Simulation summary

According to rev-vdW-DF2, the band of the symmetric Si-C stretch of CH3 bonded to Si (mixed with the motion of the slab's own bonds; one mode per cell) at the reacting site after the step O-H* + SiMe3(NMe2) → O-SiMe2(NMe2)* + CH4 on amorphous SiO2 with 4.1 OH per nm² (1.5 nm² cell) (remark: one small patch, and a learned potential made the glass; the product may have lower forms) has a bond length averaged over the stretching bonds of 1.863 Å.